Relaxed structures from a DFT study of Cl on C's site at the Si core of the basal 90° Shockley partial in SiC (P63mc)

They can include metastable forms and reference structures, such as a clean host or a free molecule. Learned potentials proposed many of the starting structures, and made any amorphous part.

The defect in the dipole's cell (C447ClSi448, charge +1), relaxed in r2SCAN:
896
Lattice="19.5527 -20.1928 -1.5565 17.7566 20.1928 1.5522 0 0 12.3107" pbc="T T T"
Si 8.972 -2.387 -0.185
C 8.887 -5.507 -0.062
C 26.446 -2.828 -0.087
C 17.597 -17.957 -0.001
Si 19.39 -17.337 -0.001
C 19.467 -15.445 -0.005
Si 15.965 -14.772 0
Si 21.255 -14.822 -0.01
C 15.981 -12.891 -0.005
C 21.289 -12.921 -0.015
Si 14.214 -12.265 -0.006
Si 19.519 -12.285 -0.011
Si 24.856 -12.313 -0.026
C 14.206 -10.396 -0.01
C 19.52 -10.395 -0.014
C 24.863 -10.402 -0.024
Si 12.429 -9.788 -0.01
Si 17.743 -9.761 -0.011
Si 23.078 -9.766 -0.02
Si 28.432 -9.762 -0.028
C 12.408 -7.916 -0.017
C 17.715 -7.871 -0.013
C 23.059 -7.862 -0.022
C 28.437 -7.831 -0.029
Si 8.881 -7.356 -0.033
Si 14.167 -7.28 -0.012
Si 19.483 -7.243 -0.016
Si 24.836 -7.227 -0.027
Si 30.226 -7.197 -0.029
C 14.124 -5.405 -0.011
C 19.425 -5.354 -0.017
C 24.789 -5.332 -0.033
C 30.244 -5.268 -0.033
Si 10.641 -4.888 -0.019
Si 5.408 -4.816 -0.02
Si 15.867 -4.747 -0.011
Si 21.187 -4.714 -0.024
Si 26.57 -4.698 -0.048
Si 32.069 -4.677 -0.019
C 10.65 -3.057 -0.01
C 5.491 -2.929 -0.018
C 15.766 -2.857 -0.005
C 21.069 -2.818 -0.028
C 32.141 -2.762 -0.015
Si 13.982 -2.253 -0.001
Si 3.793 -2.24 0.013
Si 19.251 -2.201 -0.016
Si 24.589 -2.161 -0.049
Si 30.34 -2.091 -0.028
C 13.78 -0.366 0.024
C 19.044 -0.316 -0.007
C 36.016 -0.3 0.01
C 30.619 -0.187 -0.011
C 4.06 -0.348 0.075
Si 5.938 0.242 0.124
Si 11.987 0.229 0.068
Si 27.172 0.206 0.21
Si 9.405 0.204 1.2
Si 27.491 -2.145 1.305
C 8.071 -3.03 1.363
Si 25.119 0.464 1.396
C 8.97 2.095 1.412
C 20.245 -17.978 1.541
Si 16.768 -17.304 1.542
C 22.129 -15.465 1.531
C 16.826 -15.418 1.539
Si 23.928 -14.851 1.52
Si 18.604 -14.799 1.534
C 13.336 -12.863 1.539
C 18.632 -12.906 1.529
C 23.957 -12.94 1.517
Si 16.868 -12.269 1.532
Si 22.183 -12.297 1.524
C 11.549 -10.408 1.531
C 16.862 -10.391 1.528
C 22.189 -10.398 1.523
C 27.539 -10.408 1.511
Si 9.771 -9.808 1.528
Si 15.085 -9.77 1.53
Si 20.407 -9.763 1.525
Si 25.758 -9.759 1.514
C 9.762 -7.945 1.514
C 15.059 -7.89 1.526
C 20.383 -7.865 1.524
C 25.754 -7.837 1.512
Si 11.526 -7.324 1.528
Si 16.819 -7.254 1.527
Si 22.158 -7.233 1.518
Si 27.54 -7.19 1.511
C 6.255 -5.46 1.517
C 11.505 -5.465 1.529
C 16.765 -5.371 1.527
C 22.104 -5.339 1.516
C 27.533 -5.264 1.5
Si 8.027 -4.879 1.458
Si 13.236 -4.786 1.528
Si 18.517 -4.727 1.523
Si 23.875 -4.692 1.509
Si 29.35 -4.624 1.507
C 2.89 -2.873 1.543
C 13.162 -2.896 1.538
C 18.402 -2.835 1.525
C 23.756 -2.794 1.504
C 29.382 -2.689 1.5
Si 6.373 -2.36 1.527
Si 11.392 -2.311 1.524
Si 16.601 -2.217 1.535
Si 21.921 -2.185 1.514
Si 33.111 -2.165 1.53
C 21.687 -0.301 1.521
C 33.366 -0.266 1.533
Si 19.885 0.325 1.533
Si 35.181 0.346 1.542
C 14.38 2.179 1.546
C 19.725 2.217 1.537
Si 5.19 2.796 1.545
Si 10.753 2.758 1.512
Si 16.151 2.823 1.542
Si 21.47 2.858 1.536
C 5.255 4.697 1.534
C 10.69 4.661 1.527
C 16.067 4.714 1.539
C 21.399 4.742 1.546
Si 7.062 5.307 1.505
Si 12.47 5.318 1.535
Si 17.837 5.355 1.541
C 7.08 7.229 1.52
C 12.445 7.23 1.536
C 17.798 7.251 1.542
Si 10.656 7.856 1.531
Si 16.012 7.872 1.54
Si 21.342 7.882 1.546
C 10.657 9.776 1.533
C 16.006 9.767 1.54
C 21.33 9.76 1.544
C 26.644 9.769 1.543
Si 14.228 10.406 1.538
Si 19.558 10.393 1.543
Si 24.867 10.378 1.543
C 24.865 12.245 1.537
C 14.248 12.315 1.54
C 19.571 12.285 1.543
Si 16.039 12.932 1.543
Si 21.347 12.895 1.542
C 16.092 14.828 1.548
C 21.389 14.777 1.544
Si 17.891 15.45 1.55
C 11.153 -0.421 1.59
C 1.352 -0.317 1.558
C 16.384 -0.331 1.553
Si 3.161 0.302 1.572
Si 14.564 0.286 1.579
Si 30.197 0.564 1.599
C 3.362 2.193 1.554
C 24.955 2.323 1.556
C 30.138 2.375 1.6
Si 26.711 2.9 1.626
Si 31.922 2.952 1.571
C 26.691 4.784 1.589
C 31.947 4.813 1.561
Si 23.15 5.392 1.554
Si 28.434 5.451 1.564
C 23.121 7.271 1.552
C 28.429 7.314 1.554
Si 26.654 7.91 1.554
C 18.003 17.347 1.559
Si 16.257 17.997 1.557
C 6.747 -0.525 1.759
Cl 28.221 -0.034 2.336
C 8.277 -0.528 2.471
Si 8.806 -2.359 2.905
Si 8.88 -7.342 3.048
C 8.876 -5.482 3.021
C 24.824 -5.285 3.044
Si 10.614 -4.832 3.049
Si 26.608 -4.603 3.025
C 26.554 -2.633 2.976
Si 24.659 -2.124 3.014
C 24.407 -0.246 3.002
Si 22.547 0.354 3.039
Si 7.946 2.719 2.97
C 7.958 4.642 3.023
C 17.6 -17.957 3.083
Si 19.39 -17.335 3.08
C 19.466 -15.444 3.074
Si 15.977 -14.759 3.081
Si 21.254 -14.82 3.069
C 15.989 -12.882 3.074
C 21.288 -12.92 3.064
Si 14.218 -12.263 3.079
Si 19.518 -12.284 3.068
Si 24.858 -12.313 3.052
C 14.208 -10.396 3.073
C 19.52 -10.394 3.066
C 24.866 -10.4 3.055
Si 12.431 -9.791 3.07
Si 17.742 -9.762 3.069
Si 23.084 -9.758 3.058
Si 28.431 -9.758 3.051
C 12.414 -7.925 3.062
C 17.715 -7.872 3.066
C 23.072 -7.846 3.056
C 28.437 -7.824 3.052
Si 14.169 -7.281 3.064
Si 19.483 -7.242 3.063
Si 24.854 -7.2 3.05
Si 30.226 -7.192 3.056
C 14.127 -5.406 3.062
C 19.425 -5.354 3.062
C 30.245 -5.26 3.058
Si 5.409 -4.821 3.066
Si 15.867 -4.745 3.066
Si 21.188 -4.713 3.056
Si 32.076 -4.683 3.063
C 5.496 -2.943 3.074
C 10.572 -2.938 3.055
C 15.762 -2.853 3.071
C 21.068 -2.821 3.055
C 32.161 -2.779 3.073
Si 3.787 -2.25 3.083
Si 13.973 -2.247 3.081
Si 19.252 -2.202 3.063
Si 30.384 -2.09 3.065
C 3.977 -0.351 3.114
C 13.693 -0.365 3.136
C 19.038 -0.317 3.064
C 36.014 -0.298 3.088
C 30.851 -0.197 3.112
Si 5.77 0.239 3.147
Si 0.519 0.324 3.101
Si 17.239 0.311 3.079
Si 32.624 0.388 3.106
C 6.074 2.13 3.068
C 11.662 2.121 3.083
C 17.068 2.205 3.077
C 22.361 2.24 3.076
C 32.749 2.281 3.103
Si 2.501 2.832 3.097
Si 13.451 2.784 3.086
Si 18.822 2.842 3.074
Si 24.081 2.911 3.09
C 13.377 4.683 3.076
C 18.741 4.729 3.079
C 24.04 4.784 3.099
C 29.326 4.891 3.111
Si 9.762 5.28 3.06
Si 15.156 5.337 3.079
Si 20.5 5.371 3.082
Si 25.788 5.435 3.107
Si 31.097 5.469 3.103
C 9.76 7.21 3.068
C 15.122 7.242 3.079
C 20.464 7.259 3.084
C 25.775 7.3 3.093
Si 7.98 7.863 3.062
Si 13.333 7.864 3.076
Si 18.683 7.877 3.081
Si 23.996 7.897 3.088
Si 29.315 7.926 3.091
C 13.33 9.773 3.076
C 18.672 9.764 3.081
C 23.984 9.763 3.083
Si 11.551 10.425 3.071
Si 16.898 10.4 3.079
Si 22.211 10.386 3.082
C 16.917 12.299 3.08
C 22.216 12.266 3.081
C 11.563 12.355 3.071
Si 18.699 12.917 3.083
Si 23.989 12.865 3.075
Si 13.362 12.959 3.075
C 18.753 14.807 3.086
C 13.403 14.865 3.077
Si 20.539 15.425 3.085
Si 15.218 15.472 3.084
C 15.321 17.374 3.092
Si 18.915 17.979 3.098
Si 11.817 0.22 3.185
Si 29.331 3.066 3.152
C 27.574 2.466 3.269
Si 27.966 0.917 4.191
Si 8.34 0.213 4.293
C 8.056 -3.009 4.496
C 8.799 2.081 4.501
C 20.246 -17.977 4.617
C 22.129 -15.464 4.606
C 16.822 -15.426 4.619
Si 18.601 -14.803 4.615
Si 23.928 -14.849 4.596
C 13.327 -12.879 4.617
C 18.63 -12.909 4.609
C 23.957 -12.939 4.592
Si 16.866 -12.271 4.614
Si 22.183 -12.295 4.6
C 11.55 -10.406 4.611
C 16.861 -10.392 4.61
C 22.191 -10.394 4.598
C 27.538 -10.408 4.586
Si 9.771 -9.809 4.605
Si 15.085 -9.768 4.61
Si 20.409 -9.76 4.603
Si 25.76 -9.754 4.591
C 9.762 -7.947 4.587
C 15.058 -7.887 4.606
C 20.388 -7.86 4.601
C 25.758 -7.827 4.59
Si 11.524 -7.322 4.592
Si 16.819 -7.253 4.605
Si 22.164 -7.225 4.596
Si 27.539 -7.172 4.587
C 6.255 -5.466 4.599
C 11.503 -5.459 4.582
C 16.764 -5.37 4.604
C 22.117 -5.328 4.593
C 27.526 -5.225 4.584
Si 8.019 -4.87 4.557
Si 13.242 -4.797 4.602
Si 18.517 -4.727 4.601
Si 23.893 -4.673 4.585
Si 29.332 -4.591 4.591
C 2.892 -2.867 4.623
C 13.176 -2.918 4.61
C 18.4 -2.835 4.601
C 23.797 -2.77 4.573
C 29.335 -2.595 4.598
Si 11.411 -2.364 4.624
Si 6.376 -2.301 4.61
Si 16.601 -2.217 4.609
Si 21.935 -2.177 4.585
Si 33.132 -2.169 4.613
Si 27.376 -2.053 4.616
C 1.367 -0.317 4.649
C 16.396 -0.331 4.616
C 21.683 -0.296 4.568
C 33.399 -0.275 4.644
Si 14.589 0.288 4.635
Si 19.88 0.326 4.593
Si 35.194 0.344 4.637
Si 25.098 0.398 4.605
Si 30.122 0.595 4.644
C 3.377 2.188 4.638
C 14.396 2.182 4.619
C 19.719 2.219 4.611
C 24.959 2.299 4.64
Si 10.684 2.686 4.596
Si 5.211 2.782 4.629
Si 16.158 2.826 4.616
Si 21.46 2.863 4.611
C 10.657 4.622 4.606
C 5.262 4.687 4.614
C 16.072 4.716 4.616
C 21.396 4.747 4.62
C 31.971 4.841 4.638
Si 7.069 5.294 4.584
Si 12.453 5.298 4.612
Si 17.84 5.357 4.618
Si 23.143 5.41 4.628
C 7.083 7.223 4.597
C 12.436 7.22 4.613
C 17.8 7.252 4.619
C 23.119 7.284 4.627
C 28.43 7.331 4.637
Si 10.653 7.858 4.607
Si 16.013 7.872 4.617
Si 21.34 7.887 4.623
Si 26.649 7.915 4.636
C 10.656 9.779 4.608
C 16.006 9.768 4.617
C 21.327 9.763 4.621
C 26.641 9.772 4.621
Si 14.229 10.409 4.614
Si 19.556 10.395 4.62
Si 24.866 10.383 4.621
C 14.248 12.319 4.613
C 19.57 12.285 4.621
C 24.865 12.251 4.614
Si 16.039 12.933 4.618
Si 21.345 12.895 4.62
C 16.093 14.829 4.621
C 21.388 14.776 4.622
Si 17.892 15.451 4.626
C 18.004 17.35 4.634
Si 16.257 17.998 4.633
C 6.595 -0.405 4.689
Si 3.188 0.297 4.672
C 30.218 2.45 4.67
Si 31.958 2.981 4.651
Si 26.629 3.07 4.721
C 26.656 4.891 4.684
Si 28.433 5.476 4.656
C 11.021 -0.534 4.834
C 26.844 -0.241 4.926
C 9.48 -0.556 5.513
Si 8.972 -2.387 5.97
Si 21.255 -14.822 6.147
C 15.975 -12.9 6.15
C 21.289 -12.921 6.141
Si 19.519 -12.285 6.145
Si 24.856 -12.311 6.129
C 14.205 -10.398 6.149
C 19.521 -10.394 6.142
C 24.865 -10.399 6.13
Si 12.429 -9.787 6.149
Si 17.743 -9.762 6.146
Si 23.083 -9.758 6.136
Si 28.432 -9.76 6.124
C 12.408 -7.916 6.14
C 17.716 -7.871 6.143
C 23.071 -7.847 6.134
C 28.439 -7.827 6.121
Si 8.88 -7.356 6.124
Si 14.167 -7.28 6.145
Si 19.484 -7.241 6.14
Si 24.852 -7.203 6.13
Si 30.231 -7.202 6.121
C 8.887 -5.507 6.094
C 14.124 -5.405 6.145
C 19.427 -5.352 6.138
C 24.821 -5.291 6.128
C 30.257 -5.28 6.114
Si 10.64 -4.888 6.137
Si 5.408 -4.815 6.136
Si 15.867 -4.747 6.144
Si 21.19 -4.71 6.131
Si 32.082 -4.688 6.135
Si 26.609 -4.625 6.149
C 10.65 -3.057 6.145
C 5.491 -2.929 6.138
C 15.765 -2.856 6.149
C 21.07 -2.815 6.124
C 32.172 -2.782 6.139
Si 19.251 -2.199 6.137
Si 24.626 -2.122 6.14
Si 30.394 -2.105 6.134
C 19.04 -0.314 6.14
C 24.215 -0.257 6.1
Si 22.466 0.348 6.121
C 11.689 2.122 6.139
Si 7.957 2.723 6.089
Si 13.464 2.796 6.149
C 7.962 4.646 6.122
Si 9.762 5.284 6.14
C 9.761 7.214 6.145
Si 7.98 7.864 6.138
Si 11.554 10.42 6.147
C 11.57 12.344 6.144
C 17.601 -17.961 6.161
Si 19.391 -17.338 6.158
C 19.467 -15.447 6.153
Si 15.952 -14.787 6.155
Si 14.211 -12.268 6.154
C 26.557 -2.695 6.186
Si 13.982 -2.253 6.154
Si 3.792 -2.24 6.168
C 13.78 -0.365 6.178
C 4.059 -0.347 6.231
C 36.028 -0.301 6.17
C 30.746 -0.218 6.168
Si 11.987 0.23 6.223
Si 0.516 0.324 6.179
Si 17.229 0.311 6.158
Si 32.567 0.378 6.177
C 6.105 2.139 6.184
C 17.065 2.204 6.157
C 22.339 2.244 6.15
C 27.528 2.326 6.217
C 32.737 2.267 6.185
Si 2.499 2.835 6.172
Si 18.821 2.841 6.154
Si 24.051 2.939 6.162
Si 34.515 2.879 6.179
Si 29.295 2.975 6.215
C 13.383 4.691 6.151
C 18.741 4.728 6.157
C 24.026 4.804 6.168
C 29.299 4.835 6.19
Si 15.16 5.34 6.153
Si 20.5 5.371 6.161
Si 31.078 5.441 6.177
Si 25.77 5.468 6.21
C 15.124 7.243 6.155
C 20.465 7.259 6.162
C 25.766 7.323 6.186
Si 13.334 7.863 6.151
Si 18.683 7.877 6.159
Si 23.989 7.906 6.171
Si 29.314 7.93 6.174
C 13.332 9.771 6.151
C 18.672 9.765 6.159
C 23.98 9.769 6.161
Si 16.898 10.4 6.157
Si 22.208 10.389 6.16
C 16.916 12.3 6.158
C 22.215 12.267 6.159
Si 18.699 12.918 6.16
Si 23.989 12.863 6.155
Si 13.366 12.954 6.152
C 18.752 14.809 6.163
C 13.411 14.858 6.154
Si 20.54 15.428 6.164
Si 15.224 15.468 6.161
C 15.335 17.368 6.169
Si 18.917 17.98 6.178
Si 5.937 0.242 6.28
Si 27.111 0.503 6.652
Si 9.405 0.204 7.356
C 8.07 -3.03 7.518
Si 8.027 -4.879 7.614
Si 25.014 0.527 7.587
C 8.97 2.095 7.567
C 20.246 -17.98 7.699
C 22.129 -15.466 7.686
C 16.815 -15.429 7.693
Si 23.928 -14.852 7.675
Si 18.596 -14.804 7.688
C 13.329 -12.882 7.692
C 18.627 -12.91 7.684
C 23.957 -12.94 7.671
Si 16.862 -12.277 7.687
Si 22.183 -12.296 7.677
C 11.549 -10.413 7.69
C 16.86 -10.396 7.684
C 22.19 -10.397 7.675
C 27.54 -10.41 7.664
Si 9.772 -9.81 7.687
Si 15.085 -9.773 7.686
Si 20.408 -9.762 7.68
Si 25.759 -9.759 7.668
C 9.762 -7.946 7.671
C 15.059 -7.892 7.682
C 20.385 -7.864 7.678
C 25.758 -7.837 7.667
Si 11.526 -7.325 7.684
Si 16.819 -7.255 7.682
Si 22.16 -7.231 7.673
Si 27.546 -7.197 7.665
C 6.255 -5.46 7.673
C 11.505 -5.465 7.685
C 16.764 -5.371 7.682
C 22.106 -5.336 7.67
C 27.553 -5.278 7.663
Si 13.236 -4.786 7.683
Si 18.516 -4.727 7.677
Si 23.877 -4.687 7.662
Si 29.381 -4.661 7.669
C 2.89 -2.873 7.699
C 13.163 -2.896 7.693
C 18.4 -2.834 7.677
C 23.752 -2.793 7.654
C 29.458 -2.761 7.675
Si 6.372 -2.361 7.682
Si 11.392 -2.31 7.679
Si 16.599 -2.216 7.689
Si 21.914 -2.181 7.666
Si 33.126 -2.173 7.692
Si 27.657 -2.118 7.715
C 11.153 -0.421 7.745
C 1.353 -0.318 7.717
C 16.384 -0.33 7.707
C 21.659 -0.298 7.668
C 33.394 -0.279 7.701
Si 3.161 0.302 7.729
Si 14.564 0.286 7.734
Si 19.87 0.326 7.684
Si 35.189 0.34 7.705
Si 29.957 0.399 7.718
C 3.363 2.193 7.711
C 14.38 2.179 7.701
C 19.718 2.219 7.693
C 30.101 2.292 7.738
C 24.905 2.386 7.709
Si 5.191 2.796 7.701
Si 10.754 2.758 7.667
Si 16.151 2.823 7.697
Si 21.459 2.863 7.695
Si 31.881 2.904 7.721
C 5.256 4.697 7.689
C 10.69 4.662 7.681
C 16.068 4.714 7.694
C 21.395 4.746 7.703
C 26.671 4.835 7.74
C 31.931 4.786 7.713
Si 7.062 5.308 7.66
Si 12.471 5.318 7.69
Si 17.838 5.355 7.696
Si 23.142 5.402 7.716
Si 28.428 5.464 7.725
C 7.08 7.23 7.674
C 12.445 7.23 7.69
C 17.799 7.251 7.697
C 23.118 7.279 7.71
C 28.427 7.323 7.711
Si 10.656 7.857 7.686
Si 16.013 7.872 7.695
Si 21.34 7.885 7.703
Si 26.651 7.918 7.721
C 10.658 9.778 7.686
C 16.006 9.767 7.695
C 21.328 9.762 7.7
C 26.643 9.775 7.703
Si 14.228 10.406 7.692
Si 19.557 10.395 7.699
Si 24.865 10.38 7.701
C 24.864 12.246 7.693
C 14.248 12.315 7.692
C 19.57 12.286 7.699
Si 16.039 12.931 7.697
Si 21.346 12.896 7.699
C 16.093 14.826 7.701
C 21.388 14.778 7.7
Si 17.892 15.449 7.704
C 18.007 17.346 7.713
Si 16.262 17.995 7.713
Si 26.658 2.982 7.773
C 6.746 -0.525 7.914
C 28.194 -0.26 7.895
C 8.277 -0.528 8.626
C 26.541 -2.727 9.144
Si 8.806 -2.359 9.061
C 24.32 -0.258 9.136
Si 7.947 2.719 9.125
C 17.588 -17.96 9.235
Si 19.383 -17.338 9.233
C 19.462 -15.446 9.228
Si 15.96 -14.775 9.232
Si 21.251 -14.822 9.223
C 15.981 -12.894 9.229
C 21.286 -12.922 9.217
Si 14.212 -12.274 9.231
Si 19.517 -12.286 9.221
Si 24.858 -12.315 9.207
C 14.207 -10.404 9.227
C 19.519 -10.396 9.219
C 24.866 -10.404 9.208
Si 12.432 -9.795 9.226
Si 17.742 -9.764 9.222
Si 23.082 -9.763 9.213
Si 28.433 -9.766 9.204
C 12.415 -7.928 9.218
C 17.714 -7.874 9.22
C 23.068 -7.853 9.211
C 28.441 -7.841 9.204
Si 8.88 -7.343 9.204
Si 14.169 -7.282 9.219
Si 19.481 -7.244 9.217
Si 24.849 -7.213 9.205
Si 30.23 -7.208 9.216
C 8.876 -5.483 9.177
C 14.127 -5.406 9.217
C 19.422 -5.355 9.215
C 24.815 -5.305 9.197
C 30.257 -5.287 9.223
Si 5.409 -4.821 9.222
Si 10.614 -4.832 9.205
Si 15.866 -4.745 9.221
Si 21.183 -4.715 9.208
Si 32.083 -4.695 9.222
Si 26.604 -4.65 9.181
C 5.496 -2.943 9.23
C 10.572 -2.938 9.21
C 15.763 -2.853 9.227
C 21.057 -2.822 9.203
C 32.178 -2.796 9.235
Si 3.787 -2.25 9.239
Si 13.973 -2.247 9.237
Si 19.245 -2.201 9.216
Si 24.643 -2.138 9.16
Si 30.405 -2.112 9.225
C 19.032 -0.316 9.221
C 30.821 -0.242 9.221
Si 17.236 0.311 9.236
Si 22.503 0.349 9.191
Si 32.572 0.368 9.236
C 6.075 2.13 9.223
C 11.662 2.121 9.238
C 17.067 2.205 9.234
C 22.347 2.24 9.234
Si 13.452 2.784 9.241
Si 18.821 2.842 9.232
Si 34.502 2.877 9.246
C 7.959 4.642 9.178
C 13.378 4.683 9.232
C 18.741 4.729 9.236
Si 9.762 5.28 9.216
Si 15.157 5.337 9.234
Si 20.499 5.371 9.241
C 9.761 7.21 9.223
C 15.122 7.241 9.234
C 20.464 7.259 9.241
Si 7.98 7.862 9.216
Si 13.334 7.863 9.232
Si 18.683 7.877 9.237
C 13.332 9.772 9.231
C 18.671 9.764 9.237
C 23.985 9.76 9.24
Si 11.552 10.421 9.226
Si 16.898 10.4 9.235
Si 22.211 10.385 9.239
C 11.566 12.349 9.225
C 16.916 12.299 9.236
C 22.216 12.265 9.237
Si 18.699 12.917 9.239
Si 23.989 12.864 9.232
Si 13.364 12.953 9.231
C 18.752 14.807 9.242
C 13.409 14.856 9.234
Si 20.539 15.425 9.241
Si 15.223 15.467 9.241
C 15.333 17.367 9.249
C 3.977 -0.352 9.27
C 13.694 -0.365 9.292
C 36.016 -0.301 9.252
Si 5.77 0.239 9.303
Si 11.817 0.22 9.34
Si 0.519 0.322 9.261
C 32.725 2.26 9.253
C 27.54 2.354 9.304
Si 2.501 2.831 9.253
Si 24.063 2.925 9.263
Si 29.286 2.998 9.268
C 24.032 4.792 9.265
C 29.306 4.846 9.255
Si 25.789 5.419 9.287
Si 31.077 5.44 9.251
C 25.775 7.29 9.262
Si 23.996 7.893 9.251
Si 29.312 7.918 9.25
Si 18.915 17.978 9.255
Si 27.864 0.535 9.579
Si 8.341 0.213 10.448
C 23.957 -12.94 10.747
C 27.539 -10.412 10.743
Si 25.758 -9.763 10.746
C 9.764 -7.95 10.742
C 25.753 -7.842 10.745
Si 11.525 -7.323 10.747
Si 27.541 -7.2 10.737
C 11.503 -5.459 10.737
C 22.104 -5.338 10.745
C 27.526 -5.278 10.729
Si 8.019 -4.87 10.712
Si 23.877 -4.693 10.732
Si 29.324 -4.61 10.743
C 8.056 -3.01 10.651
C 23.763 -2.79 10.708
C 29.31 -2.621 10.742
Si 21.918 -2.183 10.734
Si 27.321 -2.116 10.726
C 21.671 -0.301 10.731
Si 25.058 0.366 10.704
Si 29.946 0.545 10.667
C 8.799 2.081 10.656
Si 7.069 5.294 10.739
C 20.242 -17.977 10.77
C 22.127 -15.464 10.76
C 16.817 -15.426 10.771
Si 23.927 -14.85 10.75
Si 18.598 -14.804 10.767
C 13.325 -12.89 10.772
C 18.629 -12.91 10.763
Si 16.865 -12.273 10.765
Si 22.182 -12.298 10.754
C 11.55 -10.414 10.765
C 16.861 -10.393 10.762
C 22.188 -10.4 10.752
Si 9.773 -9.812 10.759
Si 15.085 -9.77 10.762
Si 20.407 -9.764 10.756
C 15.058 -7.889 10.76
C 20.383 -7.865 10.755
Si 16.819 -7.254 10.759
Si 22.157 -7.234 10.75
C 6.256 -5.467 10.754
C 16.763 -5.371 10.759
Si 13.243 -4.797 10.757
Si 18.516 -4.728 10.756
C 2.892 -2.868 10.779
C 13.177 -2.918 10.765
C 18.4 -2.835 10.758
Si 11.411 -2.364 10.78
Si 6.377 -2.301 10.765
Si 16.601 -2.217 10.766
Si 33.122 -2.172 10.771
C 6.596 -0.405 10.844
C 1.368 -0.318 10.807
C 16.397 -0.331 10.774
C 26.779 -0.301 10.77
C 33.364 -0.276 10.789
Si 3.189 0.297 10.828
Si 14.589 0.288 10.792
Si 19.875 0.324 10.754
Si 35.174 0.343 10.789
C 3.377 2.187 10.794
C 14.396 2.181 10.775
C 19.718 2.217 10.771
C 24.96 2.261 10.782
C 30.154 2.386 10.795
Si 10.684 2.686 10.751
Si 5.211 2.781 10.784
Si 16.158 2.825 10.773
Si 21.462 2.859 10.775
Si 31.904 2.944 10.788
C 10.657 4.621 10.761
C 5.263 4.686 10.769
C 16.071 4.715 10.772
C 21.396 4.744 10.781
C 26.679 4.78 10.832
C 31.948 4.811 10.789
Si 12.454 5.298 10.767
Si 17.839 5.356 10.774
Si 23.144 5.403 10.795
Si 28.43 5.434 10.806
C 7.084 7.221 10.752
C 12.437 7.218 10.768
C 17.799 7.251 10.775
C 23.118 7.278 10.789
C 28.429 7.302 10.791
Si 10.655 7.855 10.763
Si 16.013 7.872 10.773
Si 21.341 7.884 10.781
Si 26.654 7.902 10.795
C 10.659 9.775 10.764
C 16.006 9.768 10.773
C 21.328 9.761 10.777
C 26.644 9.763 10.779
Si 14.228 10.408 10.77
Si 19.557 10.394 10.776
Si 24.869 10.377 10.777
C 24.866 12.248 10.77
C 14.248 12.317 10.772
C 19.57 12.284 10.777
Si 16.039 12.932 10.776
Si 21.346 12.894 10.776
C 16.093 14.828 10.78
C 21.387 14.775 10.778
Si 17.892 15.45 10.783
C 18.005 17.349 10.792
Si 16.258 17.995 10.793
Si 26.688 2.901 10.861
C 11.022 -0.534 10.99
C 9.481 -0.556 11.668
C 24.234 -0.287 12.241
Si 7.957 2.723 12.244
Si 0.51 0.324 12.332
Si 17.232 0.311 12.317
Si 22.484 0.338 12.277
Si 32.533 0.393 12.305
C 6.105 2.139 12.34
C 11.688 2.122 12.294
C 17.065 2.204 12.314
C 22.356 2.234 12.309
C 32.716 2.275 12.332
Si 2.497 2.834 12.326
Si 13.464 2.796 12.305
Si 18.822 2.839 12.312
Si 24.084 2.903 12.318
Si 29.277 2.926 12.342
Si 34.506 2.88 12.326
C 7.962 4.645 12.277
C 13.382 4.69 12.307
C 18.741 4.727 12.314
C 24.039 4.776 12.326
C 29.298 4.801 12.343
Si 9.763 5.284 12.295
Si 15.159 5.34 12.309
Si 20.5 5.368 12.318
Si 31.071 5.428 12.328
C 9.761 7.212 12.301
C 15.124 7.242 12.31
C 20.463 7.257 12.318
C 25.777 7.282 12.335
Si 7.98 7.861 12.294
Si 13.334 7.862 12.306
Si 18.682 7.877 12.315
Si 23.999 7.89 12.326
Si 29.312 7.918 12.325
C 13.332 9.77 12.307
C 18.672 9.764 12.315
C 23.987 9.758 12.317
Si 11.554 10.418 12.305
Si 16.898 10.4 12.313
Si 22.213 10.383 12.316
C 11.569 12.34 12.308
C 16.917 12.3 12.314
C 22.217 12.263 12.314
Si 18.699 12.917 12.316
Si 23.99 12.861 12.31
Si 13.365 12.953 12.313
C 18.752 14.808 12.32
C 13.41 14.857 12.319
Si 20.54 15.427 12.32
Si 15.222 15.469 12.32
C 15.33 17.37 12.33
Si 18.917 17.979 12.335
C 27.564 2.179 12.416
Si 25.796 5.408 12.356
